At the AM05 level, Mg2AgGaTe4 (I-42m) (+3% uniaxial strain along [001]) (remark: without LO-TO splitting) shows a top optical phonon of 272 cm⁻¹. According to DFT (LDA), NaNCO (R3m) (at 10 GPa) has a hole mass (harmonic mean over directions) of 1.795 m_e.